First-principles data

silver zinc fluoride (Ag$_2$ZnF$_5$) (No. 63), (110)-oriented surface, 8.0 Å thick by DFT (r2SCAN) (remark: doubtful: the gap is so narrow that the bands may be crossed or inverted) → theoretical energy band gap 0.0 eV
WAgCu intermetallic (No. 107), (110)-oriented surface, 13.5 Å thick by DFT (PBEsol) → theoretical energy band gap 0.0 eV
cesium barium cadmium telluride (Cs$_2$BaCd$_2$Te$_4$) (No. 12), (010)-oriented surface, 9.4 Å thick by SCAN+rVV10 → theoretical energy band gap 1.4 eV
NbVMn$_2$ intermetallic (No. 123), (110)-oriented surface, 8.3 Å thick by DFT (PBEsol) (remark: doubtful) → theoretical energy band gap 0.0 eV